Simulation summary

Ge(110) surface with each topmost Ge atom bonded to one H atom, etch step (*Ge)(*GeH)GeF2 + F2(g) → (*GeH)GeF3 + *GeF (F2 breaking the Ge-Ge back bond; once the site has reacted with 1 HF), simulation box with 1.36 nm² in-plane area | r²SCAN+rVV10 (remark: its k-points omit Γ, so the gap may be too wide) | pre-reaction highest occupied energy level of the slab with respect to vacuum -5.24 eV | energy of the lowest unoccupied state of the initial slab, referenced to vacuum -3.19 eV | slab HOMO energy vs. vacuum after reaction, with any gas-phase product removed -5.92 eV | lowest unoccupied orbital energy ε_LUMO of the slab relative to E_vac (post-step, any volatile product removed) -3.83 eV
a-Si3N4 (NH2 areal density = 4.3 nm⁻², NH areal density = 4.3 nm⁻²), etch step (*N)2Si(OH)2 + H2O(g) + H2O(g) → (*N)Si(OH)3 + *NH + H2O(g) (H2O breaking the Si-N back bond, with a second H2O as the proton's relay; once the site has reacted with 1 H2O), Si site with initial bond lengths Si-O 1.65, 1.66 Å and Si-N 1.74, 1.74 Å, breaking the 1.74 Å bond, 1.16 nm² cell | r²SCAN+rVV10 (remark: one patch of a glass that a learned potential made; one site of one small amorphous model; the surface is metastable, as it has a lower form) | pre-reaction highest occupied energy level of the slab with respect to vacuum -4.53 eV | energy of the lowest unoccupied state of the initial slab, referenced to vacuum -0.81 eV